Ca2SnO4 [Imma], Sn vacancy, in the growth that favours it most
functional: r2SCAN with HSE06 band edges
remark: further charges may be stable
formation energy for EF in the middle of the band gap: 5.87 eV

monoclinic Ba2Ag(PO4)2(20-1) slab [C2/m], Ba-terminated, with O beneath, from the bulk band edges
functional: HSE06
electron affinity (EA): 3.18 eV

tetragonal Ba2CuF6(102) slab [I4/mmm], terminated by half a plane of F, with Ba beneath, from the bulk band edges
functional: HSE06
electron affinity (EA): 3.24 eV

triclinic C14H20CoCuN4O12(10-2) slab [P-1], terminated by half a plane of H2O2, with H beneath, from the bulk band edges
functional: r2SCAN+rVV10
electron affinity (EA): 3.89 eV